We ran r²SCAN + SOC on conduction electrons in PSbSnZn (Cc) (remark: The undoped crystal's own electrons and holes change the coefficient by 10 μV/K or more up to 10¹⁸ per cm³ at 900 K, and the second set's often at heavier doping and lower temperature too. Those values hang on the gap, and on giving electrons and holes the same relaxation time. r2SCAN usually makes a gap too narrow. HSE06 gives these bands a gap of 0.91 eV) and found that its absolute Seebeck coefficient S(T = 900 K) at doping level N = 1e+18 cm⁻³ is -298 μV K⁻¹, its absolute Seebeck coefficient S(T = 900 K) at doping level N = 1e+19 cm⁻³ is -381 μV K⁻¹, its absolute Seebeck coefficient S(T = 900 K) at doping level N = 1e+20 cm⁻³ is -228 μV K⁻¹ and its absolute Seebeck coefficient S(T = 900 K) at doping level N = 1e+21 cm⁻³ is -110 μV K⁻¹.
We ran HSE06 + SOC on valence-band holes in Cs2F6Ti (Fm-3m) (remark: The holes are so heavy that they may hop rather than move in bands, which the calculation assumes) and found that its absolute Seebeck coefficient S(T = 900 K) at doping level N = 1e+18 cm⁻³ is 983 μV K⁻¹, its absolute Seebeck coefficient S(T = 900 K) at doping level N = 1e+19 cm⁻³ is 785 μV K⁻¹, its absolute Seebeck coefficient S(T = 900 K) at doping level N = 1e+20 cm⁻³ is 586 μV K⁻¹ and its absolute Seebeck coefficient S(T = 900 K) at doping level N = 1e+21 cm⁻³ is 389 μV K⁻¹.
We ran r²SCAN + SOC on holes in Sr2SnS3 (Immm) and found that its absolute Seebeck coefficient S(T = 900 K) at doping level N = 1e+18 cm⁻³ is 711 μV K⁻¹, its absolute Seebeck coefficient S(T = 900 K) at doping level N = 1e+19 cm⁻³ is 513 μV K⁻¹, its absolute Seebeck coefficient S(T = 900 K) at doping level N = 1e+20 cm⁻³ is 314 μV K⁻¹ and its absolute Seebeck coefficient S(T = 900 K) at doping level N = 1e+21 cm⁻³ is 108 μV K⁻¹.
We ran HSE06 + SOC on conduction electrons in O5Ta2 (Pmma) and found that its absolute Seebeck coefficient S(T = 900 K) at doping level N = 1e+18 cm⁻³ is -629 μV K⁻¹, its absolute Seebeck coefficient S(T = 900 K) at doping level N = 1e+19 cm⁻³ is -432 μV K⁻¹, its absolute Seebeck coefficient S(T = 900 K) at doping level N = 1e+20 cm⁻³ is -244 μV K⁻¹ and its absolute Seebeck coefficient S(T = 900 K) at doping level N = 1e+21 cm⁻³ is -113 μV K⁻¹.
We ran HSE06 + SOC on holes in Mg6Ge2Si (Immm) and found that its absolute Seebeck coefficient S(T = 900 K) at doping level N = 1e+18 cm⁻³ is -6 μV K⁻¹, its absolute Seebeck coefficient S(T = 900 K) at doping level N = 1e+19 cm⁻³ is 267 μV K⁻¹, its absolute Seebeck coefficient S(T = 900 K) at doping level N = 1e+20 cm⁻³ is 284 μV K⁻¹ and its absolute Seebeck coefficient S(T = 900 K) at doping level N = 1e+21 cm⁻³ is 118 μV K⁻¹.
We ran r²SCAN + SOC on conduction electrons in BiSbTe (Pnma) (remark: The undoped crystal's own electrons and holes change the coefficient by 10 μV/K or more up to 10²⁰ per cm³ at 300 K, up to 10²⁰ at 600 K and up to 10²⁰ at 900 K, and the second set's often at heavier doping and lower temperature too. Those values hang on the overlap, and on giving electrons and holes the same relaxation time. r2SCAN can close a real gap. HSE06 gives these bands no gap) and found that its absolute Seebeck coefficient S(T = 900 K) at doping level N = 1e+18 cm⁻³ is -41 μV K⁻¹, its absolute Seebeck coefficient S(T = 900 K) at doping level N = 1e+19 cm⁻³ is -43 μV K⁻¹, its absolute Seebeck coefficient S(T = 900 K) at doping level N = 1e+20 cm⁻³ is -65 μV K⁻¹ and its absolute Seebeck coefficient S(T = 900 K) at doping level N = 1e+21 cm⁻³ is -92 μV K⁻¹.
When valence-band holes in BiFO6Ta2 (Imma) is calculated with HSE06 + SOC, the absolute Seebeck coefficient S(T = 900 K) at doping level N = 1e+18 cm⁻³ is 856 μV K⁻¹, the absolute Seebeck coefficient S(T = 900 K) at doping level N = 1e+19 cm⁻³ is 657 μV K⁻¹, the absolute Seebeck coefficient S(T = 900 K) at doping level N = 1e+20 cm⁻³ is 459 μV K⁻¹ and the absolute Seebeck coefficient S(T = 900 K) at doping level N = 1e+21 cm⁻³ is 260 μV K⁻¹.
When electrons in BaGaTaO5 (C2/c) is calculated with HSE06 + SOC, the absolute Seebeck coefficient S(T = 900 K) at doping level N = 1e+18 cm⁻³ is -664 μV K⁻¹, the absolute Seebeck coefficient S(T = 900 K) at doping level N = 1e+19 cm⁻³ is -467 μV K⁻¹, the absolute Seebeck coefficient S(T = 900 K) at doping level N = 1e+20 cm⁻³ is -278 μV K⁻¹ and the absolute Seebeck coefficient S(T = 900 K) at doping level N = 1e+21 cm⁻³ is -130 μV K⁻¹.
When valence-band holes in BiLiO2 (Ibam) is calculated with r²SCAN + SOC, the absolute Seebeck coefficient S(T = 900 K) at doping level N = 1e+18 cm⁻³ is 728 μV K⁻¹, the absolute Seebeck coefficient S(T = 900 K) at doping level N = 1e+19 cm⁻³ is 530 μV K⁻¹, the absolute Seebeck coefficient S(T = 900 K) at doping level N = 1e+20 cm⁻³ is 332 μV K⁻¹ and the absolute Seebeck coefficient S(T = 900 K) at doping level N = 1e+21 cm⁻³ is 142 μV K⁻¹.
When electrons in BaMg(SO4)2 (R-3) is calculated with r²SCAN + SOC, the absolute Seebeck coefficient S(T = 900 K) at doping level N = 1e+18 cm⁻³ is -577 μV K⁻¹, the absolute Seebeck coefficient S(T = 900 K) at doping level N = 1e+19 cm⁻³ is -381 μV K⁻¹, the absolute Seebeck coefficient S(T = 900 K) at doping level N = 1e+20 cm⁻³ is -205 μV K⁻¹ and the absolute Seebeck coefficient S(T = 900 K) at doping level N = 1e+21 cm⁻³ is -109 μV K⁻¹.
When valence-band holes in O5Sc2Si (I4_1/amd) is calculated with r²SCAN + SOC, the absolute Seebeck coefficient S(T = 900 K) at doping level N = 1e+18 cm⁻³ is 846 μV K⁻¹, the absolute Seebeck coefficient S(T = 900 K) at doping level N = 1e+19 cm⁻³ is 648 μV K⁻¹, the absolute Seebeck coefficient S(T = 900 K) at doping level N = 1e+20 cm⁻³ is 449 μV K⁻¹ and the absolute Seebeck coefficient S(T = 900 K) at doping level N = 1e+21 cm⁻³ is 254 μV K⁻¹.
When conduction electrons in CsNbO8P2 (C2/m) is calculated with r²SCAN + SOC, the absolute Seebeck coefficient S(T = 900 K) at doping level N = 1e+18 cm⁻³ is -759 μV K⁻¹, the absolute Seebeck coefficient S(T = 900 K) at doping level N = 1e+19 cm⁻³ is -561 μV K⁻¹, the absolute Seebeck coefficient S(T = 900 K) at doping level N = 1e+20 cm⁻³ is -364 μV K⁻¹ and the absolute Seebeck coefficient S(T = 900 K) at doping level N = 1e+21 cm⁻³ is -175 μV K⁻¹.